Simulation summary

Compound & Space group & Case & Functional & Result \\
\hline
MoReS4 & P-3m1 & at 1.5 gigapascals & r2SCAN+D3(BJ) & average DOS within approximately ±0.4 eV of the Fermi level 0.513 states/eV per atom \\
FePtPd14 & Amm2 & - & r2SCAN meta-GGA & average DOS within approximately ±0.4 eV of the Fermi level 1.173 states/eV per atom; spin polarisation in the vicinity of the Fermi level -37.40 %; maximum atom-resolved spin moment 3.622 μB \\
NbMoAs4 & P2/m & +2.25% shear strain between [010] and [001] & revTPSS & average DOS within approximately ±0.4 eV of the Fermi level 0.366 states/eV per atom \\
Ti8C2N3 & C2/m & at 12 gigapascals & DFT-LDA & average DOS within approximately ±0.4 eV of the Fermi level 0.493 states/eV per atom \\
bismuth iridate pyrochlore & - & biaxially strained by -1.5% in the (111) plane & WC & average DOS within approximately ±0.4 eV of the Fermi level 0.330 states/eV per atom; energy difference ΔE with respect to the unstrained lattice 6.344 meV atom⁻¹; mean in-plane normal stress in the tension-positive convention -5.296 GPa \\
marcasite-type rhodium pernitride & - & - & BLYP & average DOS within approximately ±0.4 eV of the Fermi level 0.477 states/eV per atom \\
NbWMn2 & Fm-3m & - & EV93 & average DOS within approximately ±0.4 eV of the Fermi level 1.087 states/eV per atom \\
Zr2Pt3S3Se7 & P3m1 & - & rev-vdW-DF2 & average DOS within approximately ±0.4 eV of the Fermi level 0.210 states/eV per atom \\